At the r2SCAN with HSE06 band edges level, La on C's site in 3C-SiC (F-43m) (in the growth that favours it most) (remark: further charges may be stable) shows a ΔHf (EF = E_VBM + Eg/2) of 11.30 eV.

At the r2SCAN level, the (10-10) BaY2S3 surface (P-3m1, trigonal) (terminated by half a layer of BaS, with YS beneath) shows a surface energy σ of 0.93 J/m².

According to r2SCAN with HSE06 band edges, interstitial Cu in Sn(SO3)2 (P21/c) (in the growth that favours it most) has a formation energy at the VBM for charge state +2 of -2.10 eV, a formation energy at the VBM for charge state +1 of -1.04 eV and a formation energy at the VBM for charge state -1 of 5.50 eV.

According to r2SCAN, a neutral Ga-site vacancy in ordered Ga0.875Al0.125P (F-43m, cubic) (4a site (0, 0, 0), Ga-rich conditions) has a defect formation enthalpy ΔHf of 4.88 eV.